Crystal & Symmetry & System & Method & Remark & Result \\
\hline
BaSrMnO4 & I4mm & - & r2SCAN+rVV10 & - & largest spin moment on one atom 2.578 μB \\
(100) SmZn$_{2}$Al$_{2}$ surface & I4/mmm, no. 139 & t$_{film}$ = 4.1 Å & DFT (r2SCAN) & not the ground state & work function 3.90 eV \\
TaSnPt$_{2}$Se$_{8}$ & Pm, no. 6 & neutral tantalum self-interstitial, relative to the pure elements, supercell of 24 atoms & DFT (r2SCAN) & doubtful: it includes the strain energy of another functional's geometry & formation energy 0.78 eV \\
Pd$_{6}$AgBi & P4/mmm, no. 123 & neutral silver self-interstitial, calculated in a cell of 32 atoms & DFT (PBEsol) & - & density of states within about 0.4 eV of the Fermi level 0.695 states/eV per atom \\
AgCu2 & P-3m1 & (11-20) surface, 4.0 Å film & DFT (r2SCAN) & - & mean distance to the nearest neighbour 2.495 Å; distance between the film's outermost nuclei 2.899 Å; shortest distance between two atoms 2.359 Å \\
ordered GaP$_{0.5}$Sb$_{0.5}$ & Pmn2$_{1}$, no. 31 & - & DFT (r2SCAN) & - & lattice constant a 4.081 Å; lattice constant b 7.086 Å; lattice constant c 6.700 Å; density 5.008 g/cm³; mean distance to the nearest neighbour 2.430 Å; mean distance from Ga to its 4 nearest neighbours 2.512 Å \\
Cs$_{2}$NaScH$_{6}$ & Fm-3m, no. 225 & - & PET-MAD-S 1.6 (machine-learned potential) & - & lowest optical phonon at the zone centre (negative if imaginary) 83.34 cm⁻¹ \\
La$_{6}$Cu$_{3}$Zn$_{10}$In$_{2}$Ga$_{9}$ & P1, no. 1 & intermediate pair & DFT-LDA & doubtful: it includes the strain energy of another functional's geometry & interaction energy of the pair (negative for attraction) 0.206 eV \\
HfSn$_{2}$S$_{6}$ & P-31m, no. 162 & sheet, 1L & HISS & - & ionization energy 7.92 eV \\
Ag$_{3}$Zn$_{4}$Al$_{4}$ & P-1, no. 2 & - & DFT (PBEsol) & - & volume 15.5 Å³ per atom \\
Zr$_{2}$Ni$_{2}$InSb & I-42d, no. 122 & - & HSEsol & doubtful & hole mass (harmonic mean over directions) 0.576 m_e \\
NiNb2S4Se2 & C2/m & - & SG4 & - & density of states within about 0.2 eV of the Fermi level 0.199 states/eV per atom \\
Fe$_{2}$PtPdNi$_{8}$ & P4/mmm, no. 123 & neutral nickel-on-platinum antisite defect, relative to the pure elements, supercell of 48 atoms & MACE-MPA-0 (machine-learned potential) & - & formation energy 0.07 eV \\
elpasolite K$_{2}$NaCuF$_{6}$ & - & - & r2SCAN0 & - & calculated gap between filled and empty levels 5.567 eV; largest spin moment on one atom 1.297 μB \\
(100) TaMo$_{2}$Si$_{6}$ surface & C2/m, no. 12 & t$_{film}$ = 17.8 Å & DFT (r2SCAN) & - & mean distance to the nearest neighbour 2.552 Å; distance between the film's outermost nuclei 17.33 Å; shortest distance between two atoms 2.314 Å \\
Ti$_{3}$NbRu$_{4}$ & P4/mmm, no. 123 & - & DFT (PBEsol) & - & density of states within about 0.4 eV of the Fermi level 0.597 states/eV per atom \\
YAu$_{8}$Al$_{2}$ & C2/m, no. 12 & - & BLYP & - & density of states within about 0.4 eV of the Fermi level 0.286 states/eV per atom \\
Ra2LaOsO6 & Fm-3m & neutral Cu interstitial, 30-atom cell & DFT (r2SCAN) & not the ground state & largest shift of a host atom 0.424 Å \\
Nb2Ru & - & (001) film, about 10 Å thick, with Ta for the outermost Nb & hybrid DFT (HSE06) & - & calculated band gap 0.00 eV \\
Pb$_{2}$ScTaO$_{6}$ (lead scandium tantalate) & Pmm2, no. 25 & chlorine replacing oxygen (site 3 of 5), doped with 16.7% chlorine & rSCAN & - & net spin moment of the cell 0.907 μB; largest spin moment on one atom 0.111 μB \\
(110) CaV$_{3}$O$_{8}$ surface & C2/m, no. 12 & t$_{film}$ = 4.7 Å & DFT (PBEsol) & - & electron affinity 5.62 eV \\
W3MoC2 & P2/m & - & DFT-LDA & - & density of states within about 0.4 eV of the Fermi level 0.517 states/eV per atom \\
(10-10) GdCuIn surface & P-62m, no. 189 & t$_{film}$ = 12.8 Å & DFT (r2SCAN) & - & surface energy 1.33 J/m² \\
(010) Co$_{2}$Ag$_{3}$Al$_{3}$ surface & Cm, no. 8 & t$_{film}$ = 5.7 Å & hybrid DFT (HSE06) & doubtful & work function 4.17 eV \\